## Mg$_{2}$PdO$_{4}$ (Imma, orthorhombic), at 300 K
DFT-r2SCAN results
cubic forces at classical thermal displacements percent of harmonic: 15
four phonon percent of heat carrying phonons scattering: 3
tunnelling percent of conductivity: 1

## Ca$_{4}$AsPO (I4mm, tetragonal)
DFT-r2SCAN results
rms displacement at 298 K (Ca, c): 0.104 Å
rms displacement at 298 K (Ca, perpendicular to c): 0.107 Å
rms displacement at 298 K (As, c): 0.077 Å
rms displacement at 298 K (As, perpendicular to c): 0.095 Å
rms displacement at 298 K (P, c): 0.081 Å
rms displacement at 298 K (P, perpendicular to c): 0.100 Å

## SmBr3 (Cmcm), at 600 K
r²SCAN+rVV10 results
cubic forces at classical thermal displacements percent of harmonic: 25
four phonon percent of heat carrying phonons scattering: 13
tunnelling percent of conductivity: 13

## VOCl (vanadium oxymonochloride) (Pmmn, orthorhombic)
r²SCAN+U+rVV10 results
energy above hull: 0.0 meV/atom
density: 3.46 g/cm³
observed: density = 3340 kg/m³ (298 K)